Simulation summary

HSEsol+SOC gives the (11-20) surface plane of HfTiNbN3 in P3m1, no. 156 (t_film = 9.3 Å) an electron work function of 2.94 eV.

r2SCAN meta-GGA gives the (110) surface of Ti3Pd2 in P4/mmm (4.0 Å film) an electron work function of 3.98 eV.

DFT-LDA predicts that the (100) surface plane of lanthanum cobalt oxyphosphide in P4/nmm, no. 129 (t_film = 7.8 Å) has an electron work function of 3.85 eV.

HSE06 hybrid DFT gives the (11-20) surface plane of YNi2CuGa4 in R-3m, no. 166 (t_film = 6.1 Å) an electron work function of 4.35 eV.